DFT results

With rev-vdW-DF2, we obtain for the cleavage of SiH₃Cl* into SiH₂Cl* and H* on the (111) face of Ni/Si-terminated NiSi predosed with 1.9 Me-amd per square nanometre (1.54 nm² cell, Me-amd: N,N'-dimethylacetamidinate) (remark: this method missed its lab check on clean surfaces' barriers; an adsorbed state may be short-lived; the layer rearranges into a higher form than its reference, and a lower one may exist; the search may have missed a lower arrangement of the layer; the barrier may be too low, as DFT didn't follow the whole path; getting through the layer probably has a higher barrier) a reaction barrier measured from the adsorbed reactant of 0.14 eV.
With optB88-vdW//rev-vdW-DF2, we obtain for the reaction SiH2I2* → SiH2I* + I* on Co/Si-terminated CoSi(100) precovered with 1.9 (Cp) per nm² (1.56 nm² cell) (remark: the same calculation in rev-vdW-DF2 missed its lab check on clean surfaces' barriers; it may split as it lands; the barrier may be too high, as the path starts above the reactants' lowest state) a reaction barrier measured from the adsorbed reactant of 0.62 eV.
Calculations on N₂O* → NO* + N* on Rh(111) with 2.5 nm⁻² of preadsorbed N,N'-dimethylacetamidinate (1.57 nm² cell, Me-amd: N,N'-dimethylacetamidinate) with rev-vdW-DF2 (remark: this method missed its lab check on clean surfaces' barriers) yield a reaction barrier measured from the adsorbed reactant of 0.22 eV, an activation energy of the reverse reaction from the separately adsorbed products of 2.09 eV and an Ea,app (from the gas-phase reactant) of -0.67 eV.
With rev-vdW-DF2, we obtain for CH₃C(CH₂)CH₃* → CH₃C(CH)CH₃* + H* on Ni(111) (remark: this method missed its lab check) a reaction barrier measured from the adsorbed reactant of 0.58 eV and an Ea,app (from the gas-phase reactant) of -0.53 eV.
With optB88-vdW//rev-vdW-DF2, we obtain for the reaction Si3H8* → SiH3SiH2SiH2* + H* on Si-terminated tetragonal WSi2(112) precovered with 14.5 F per nm² (1.24 nm² cell) (remark: the same calculation in rev-vdW-DF2 missed its lab check on clean surfaces' barriers; the surface itself rearranges; the layer rearranges into a lower form than its reference; the layer has a lower arrangement that the search missed; counts from the reactant's rearranged layer; the top may be too high, as its layer is in a higher form than the reactant's; may include a further rebuilding of the surface) a reaction barrier measured from the adsorbed reactant of 1.76 eV.
Calculations on SiH₂Cl₂* → SiH₂Cl* + Cl* on the Si-terminated Mo₃Si(110) surface with 3.0 CO/nm² preadsorbed (supercell area of 1.35 nm²) with optB88-vdW//rev-vdW-DF2 (remark: the same calculation in rev-vdW-DF2 missed its lab check on clean surfaces' barriers; an adsorbed state may be short-lived; it may split as it lands) yield a reaction barrier measured from the adsorbed reactant of 0.35 eV.
With rev-vdW-DF2, we obtain for the reaction RuH(PF3)4* → Ru(PF3)4* + H* on Ru(0001) (remark: this method missed its lab check; a bond is so stretched that an adsorbate may be little more than its pieces) a reaction barrier measured from the adsorbed reactant of 0.06 eV.
With r²SCAN+rVV10//rev-vdW-DF2, we obtain for the reaction Al(CH3CH(CH2)CH3)2(EtCp)* → Al(CH3CH(CH2)CH3)(EtCp)* + CH3CH(CH2)CH3* on Al/Ru-terminated RuAl(110) (remark: the same calculation in rev-vdW-DF2 missed its lab check; an adsorbate's ring lies on the surface, and has nearly left its metal; the slab's lower magnetic state isn't used) a reaction barrier measured from the adsorbed reactant of 0.37 eV.
Calculations on CH₃C(O)CC(CH₃)O(a) → CH₃CCC(CH₃)O(a) + O(a) on CoSi₂(110)-Co/Si with r²SCAN+rVV10//rev-vdW-DF2 (remark: the same calculation in rev-vdW-DF2 missed its lab check; the surface itself rearranges) yield a reaction barrier measured from the adsorbed reactant of 0.54 eV.
With RPBE//rev-vdW-DF2, we obtain for the reaction Ir(C2H4)2(Cp)* → Ir(C2H4)(Cp)* + C2H4* on Ir(111) precovered with 1.9 (Cp) per nm² (1.61 nm² cell) (remark: the layer has a lower arrangement that the search missed; the barrier may be too high, as the path starts above the reactants' lowest state; the reactant is unbound in this method, so this means little) a reaction barrier measured from the adsorbed reactant of 2.20 eV.
With rev-vdW-DF2, we obtain for Mo(PF₃)₆* dissociation into Mo(PF₃)₅* and PF₃* on I-precovered Mo(110) (3.4 I/nm²) (supercell area of 1.75 nm²) (remark: this method missed its lab check on clean surfaces' barriers; a ligand is bound by another atom than usual; the barrier may be too high, as the path starts above the reactants' lowest state; only an estimate, as no saddle converged) a reaction barrier measured from the adsorbed reactant of 1.88 eV.
With rev-vdW-DF2, we obtain for the reaction Cu(iPr-amd)* → Cu* + iPr-amd* on Al/Cu-terminated θ-CuAl2(101) (iPr-amd: N,N'-diisopropylacetamidinate) (remark: this method missed its lab check; the saddle has no imaginary mode on a rigid slab) a reaction barrier measured from the adsorbed reactant of 0.48 eV and an Ea,app (from the gas-phase reactant) of -3.99 eV.
Calculations on the reaction AlBr2I* → AlBr2* + I* on Al-terminated D023-ZrAl3(110) with rev-vdW-DF2 (remark: this method missed its lab check; the saddle is mainly another motion than the bond's breaking) yield a reaction barrier measured from the adsorbed reactant of 0.04 eV and an Ea,app (from the gas-phase reactant) of -2.45 eV.
With r²SCAN+rVV10//rev-vdW-DF2, we obtain for dissociation of adsorbed SiHCl₃ into SiHCl₂* and Cl* on Si-terminated MoSi₂(112) (tetragonal phase) bearing 1.8 C₆H₆ per nm² (supercell area of 1.65 nm²) (remark: the same calculation in rev-vdW-DF2 missed its lab check on clean surfaces' barriers; a lower path may have been missed; the saddle is mainly another motion than the bond's breaking) a reaction barrier measured from the adsorbed reactant of 0.59 eV and an Ea,app (from the gas-phase reactant) of -0.01 eV.
With optB88-vdW//rev-vdW-DF2, we obtain for the reaction ScI3* → ScI2* + I* on Al/Sc-terminated Al3Sc(111) precovered with 5.2 C2H5 per nm² (1.16 nm² cell) (remark: the same calculation in rev-vdW-DF2 missed its lab check on clean surfaces' barriers; the layer rearranges into a higher form than its reference, and a lower one may exist; getting through the layer probably has a higher barrier; only an estimate, as no saddle converged) a reaction barrier measured from the adsorbed reactant of 1.24 eV and an Ea,app (from the gas-phase reactant) of -0.35 eV.
With optB88-vdW//rev-vdW-DF2, we obtain for the reaction TiF4* → TiF3* + F* on Al-terminated γ-TiAl(110) precovered with 3.7 CH3CH(CH2)CH3 per nm² (supercell area of 1.37 nm²) (remark: the same calculation in rev-vdW-DF2 missed its lab check on clean surfaces' barriers; the surface itself rearranges; may include a further rebuilding of the surface) a reaction barrier measured from the adsorbed reactant of 0.86 eV and an ETS(covered) − ETS(clean), both relative to the gas phase of 0.40 eV.